Calculated properties

Q: What does DFT-r2SCAN give for BaSr2CaTe4 [P2/m] (+1% isotropic strain within the (100) plane)?
A: The lowest zone-centre optic mode frequency (negative when imaginary) is 48.11 cm-1, the direction-averaged optical dielectric constant is 5.454 and the mean long-wavelength refractive index is 2.335.

Q: What does PET-OMAD-S (machine-learned potential) give for CdHfO3 [R-3] (under biaxial strain of +2.4% in the (10-10) plane, other dimensions fixed)?
A: The lowest zone-centre optic mode frequency (negative when imaginary) is 87.86 cm-1.

Task: estimate the DFT-r2SCAN result for Y4HfZrN6 [C2/m] (under biaxial strain of -3.6% in the (001) plane, other dimensions fixed).
Answer: lowest zone-centre optic mode frequency (negative when imaginary) 141.7 cm-1

Q: What does PET-MAD-S 1.6 (machine-learned potential) give for VMoSi2 [Pmm2] (remark: doubtful: it relaxed to a cell whose proportions differ from the given one's by over 8%)?
A: The lowest zone-centre optic mode frequency (negative when imaginary) is 172.2 cm-1.

Task: estimate the DFT-HSE06 result for AlB2 [P6/mmm] ([0001] axis strained uniaxially by -0.5%).
Answer: lowest zone-centre optic mode frequency (negative when imaginary) 306.8 cm-1

Task: estimate the DFT-r2SCAN result for Cu2InGaO4 [P-6m2].
Answer: lowest zone-centre optic mode frequency (negative when imaginary) 27.05 cm-1, Tr(κL)/3 at 300 K 11.69 W/m·K, κL (⊥ c, 300 K) 9.019 W/m·K, c-axis lattice thermal conductivity at 300 K 17.04 W/m·K and lattice thermal conductivity (κxx + κyy + κzz)/3 at 300 K with one isotope per element 11.84 W/m·K

Q: What does DFT-PBEsol give for Ag2PbO2 [C2/c] (+2.4% isotropic strain within the (010) plane)?
A: The lowest zone-centre optic mode frequency (negative when imaginary) is 41.47 cm-1.

Task: estimate the optPBE-vdW result for NbVAu2 [P4/mmm] (+1.5% biaxial strain in the (110) plane, other dimensions held).
Answer: lowest zone-centre optic mode frequency (negative when imaginary) 62.49 cm-1

Task: estimate the SevenNet-l3i5 (machine-learned potential) result for MgLiCuSnS4 [I-4] (+3% biaxial strain in the (001) plane, other dimensions held).
Answer: lowest zone-centre optic mode frequency (negative when imaginary) 79.00 cm-1

Q: What does DFT-r2SCAN give for TaNS [C2/m]?
A: The lowest zone-centre optic mode frequency (negative when imaginary) is 25.90 cm-1.

Q: What does DFT-PBEsol give for SrMgAu2Sn2 [P-3m1] (same cell size and shape as SrMgAu2Ga2)?
A: The lowest zone-centre optic mode frequency (negative when imaginary) is 55.57 cm-1.

Task: estimate the DFT-PBEsol result for SrLaNaSSe2 [Cmcm] (same cell size and shape as SrLaAgSSe2).
Answer: lowest zone-centre optic mode frequency (negative when imaginary) 38.01 cm-1

Q: What does DFT-r2SCAN give for Hf2Ge [I4/mcm] (-1% isotropic strain within the (001) plane)?
A: The lowest zone-centre optic mode frequency (negative when imaginary) is 95.49 cm-1.

Q: What does r²SCAN+D3(BJ) give for KRbTl2O2 [Cm] (-2.4% isotropic strain within the (010) plane)?
A: The lowest zone-centre optic mode frequency (negative when imaginary) is 54.78 cm-1, the direction-averaged optical dielectric constant is 4.703 and the mean long-wavelength refractive index is 2.169.

Q: What does DFT-PBEsol give for BaHSCl [P6_3mc]?
A: The lowest zone-centre optic mode frequency (negative when imaginary) is 43.59 cm-1, the direction-averaged optical dielectric constant is 3.496, the mean long-wavelength refractive index is 1.870 and the birefringence (ne − no) is -0.074.

Task: estimate the DFT-PBEsol result for Ti2ZnPb [P4/mmm] (on the lattice of Ti2ZnGa).
Answer: lowest zone-centre optic mode frequency (negative when imaginary) 164.3 cm-1